Computed values

HSE06 ΔSCF on r²SCAN+rVV10 geometries gives a C atom (bonded to 3 H and Ga; one of 3 alike) of intact adsorbed GaMe3 on (101) face of alpha-cristobalite SiO₂ carrying 4.9 hydroxyls per square nanometre as single silanols (surface concentration Γ = 0.61 nm⁻²) (remark: not checked against measurements) a C 1s core-level shift relative to C bonded to 3 H and Ga in gas-phase GaMe3 of -0.77 eV.